DFT results

amorphous HfO2 with 6.7×10¹⁴ OH/cm², reaction O-H* + SiH3(nBu) → O-SiH2(nBu)* + H2 (SiH3(nBu) = butylsilane), supercell area 1.19 nm², p_gas = 10 Pa / transition-state theory on HSE06-D3(BJ)//r2SCAN+rVV10 (remark: r2SCAN+rVV10 missed its lab check on sticking probabilities; a lower path may exist; one patch of a glass that a learned potential made) / log10 of the net turnover frequency in s⁻¹ at 150 °C, neglecting competing reactions -4.0 / log10 of the net turnover frequency in s⁻¹ at 250 °C, neglecting competing reactions -3.6 / log10 of the net turnover frequency in s⁻¹ at 350 °C, neglecting competing reactions -3.4 / log10 of the net turnover frequency in s⁻¹ at 450 °C, neglecting competing reactions -3.2
amorphous SiO2 with 4.1×10¹⁴ OH/cm², reaction [C8H17O3P]H* + MoCl5 → [C8H17O3P]MoCl4* + HCl at a full inhibitor layer of octylphosphonic acid (bound by OctPO3H2 + OH* → PC8H18O3* + H2O; 4.1 per nm²), supercell area 1.45 nm², p_gas = 10 Pa / transition-state theory on rev-vdW-DF2//r2SCAN+rVV10 (remark: not checked against measurements; a higher saddle may lie on the way; no saddle was found; one patch of a glass that a learned potential made; the products lie above the transition state; the slab has a lower form; with estimated vibrations) / log10 of the net turnover frequency in s⁻¹ at 250 °C, neglecting competing reactions -11.7 / log10 of the net turnover frequency in s⁻¹ at 400 °C, neglecting competing reactions -9.1 / log10 of the net turnover frequency in s⁻¹ at 550 °C, neglecting competing reactions -7.5